Calculated properties

Compound	Symmetry	Case	Functional	Remark	Result
Pd₂Te	No. 139	-	r2SCAN	-	formation energy -0.25 eV per atom
Fe₃Ge₂	No. 166	-	r2SCAN	doubtful	V/N 13.7 Å³ per atom
MoOCl3	P21/c	neutral Cl vacancy (site 2 of 3), 40-atom cell	rVV10	-	M_tot per cell 7 Bohr magnetons; largest single-site spin moment (m_max) 0.505 Bohr magnetons
PdNiZnIn	No. 216	-	GAM	without LO-TO splitting	ω_max(Γ) 196 cm^-1
Ni₃Al(001) surface	No. 59	d_slab = 4.3 Å	EAM (force field)	-	surface energy per unit area 2.14 J m⁻²
Sc4GeAs2Se	P2/m	-	optB88-vdW	-	mean density of states in a window of roughly ±0.4 eV centred on EF 0.233 states/eV per atom
alpha-cristobalite GeO₂(100) surface	No. 92	d_slab = 10.0 Å	PBEsol	-	ionization potential 8.28 eV
Ni₄Au₃(100) surface	No. 139	d_slab = 5.5 Å	r2SCAN	doubtful	electron work function 4.74 eV
Y₂Ir₄GeSi₃	No. 115	-	optB88-vdW	-	mean density of states in a window of roughly ±0.4 eV centred on EF 0.467 states/eV per atom
ordered W₀.₅Mo₀.₅(100) surface	No. 129	d_slab = 6.7 Å	HSE12s	-	electron work function 4.88 eV
InGa₂B₂Sb₅(112̄0) surface	No. 160	d_slab = 8.2 Å	HSE06	-	conduction band minimum below the vacuum level 4.12 eV
RbTlIn₂I₃Cl	No. 6	-	PBEsol	-	mh* (harmonic average over directions) 0.340 m_0; Hill shear modulus 4.99 GPa; polycrystalline Young's modulus (Hill) 13.27 GPa; highest Gamma-point phonon wavenumber of the calculated cell 118.3 cm^-1; ν_VRH 0.329; polycrystalline longitudinal sound velocity 2.005 km/s
PbSnSSe	No. 11	Te_Se, site fraction 1/8	HSE06	doubtful: it includes the strain energy of another functional's geometry	substitution energy 0.39 eV
ZrCo₄Ge₆(100) surface	No. 121	d_slab = 9.2 Å	r2SCAN	-	surface energy per unit area 1.71 J m⁻²
Pt3S3TeSe2	Cm	-	LDA	doubtful: it includes the strain energy of another functional's geometry	formation energy -0.44 eV per atom
BaMgS2	-	(001) film, about 9 Å thick (on the ordered crystal's own axes), with Ca for the outermost Ba	HSE06	-	calculated energy band gap 3.21 eV